First-principles data

Within r²SCAN, OsWTa2 (Fm-3m) is found to have a density of 18.73 g/cm³, an energy above competing phases of -39 meV/atom, a cohesive energy of 8.35 eV/atom and a states at Fermi level of 0.23 per eV per atom.
Within r²SCAN, TlPt2Sb (P-6m2) is found to have a density of 14.16 g/cm³, an energy above competing phases of 32 meV/atom, a cohesive energy of 4.32 eV/atom and a states at Fermi level of 0.41 per eV per atom.
Within r²SCAN+rVV10, antiperovskite rubidium auride oxide is found to have a density of 4.82 g/cm³ and a cohesive energy of 2.57 eV/atom.
LuLaS3 (Cmcm) was studied in r²SCAN, where its density equals 5.76 g/cm³, its energy above competing phases equals -10 meV/atom and its cohesive energy equals 5.87 eV/atom.
HI3O8 (P21/c) was studied in r²SCAN+D4, where its density equals 5.20 g/cm³ and its energy above competing phases equals -5 meV/atom.
SnBiAgS3 (Pmc21) was studied in r²SCAN, where its density equals 5.39 g/cm³ and its cohesive energy equals 3.21 eV/atom.
Ti11Na4O24 (Cmcm) was studied in r²SCAN, where its density equals 3.53 g/cm³, its energy above competing phases equals 7 meV/atom and its cohesive energy equals 6.32 eV/atom.
Within PBEsol, RuYP (P4/nmm) is found to have a density of 6.97 g/cm³ and a states at Fermi level of 0.58 per eV per atom.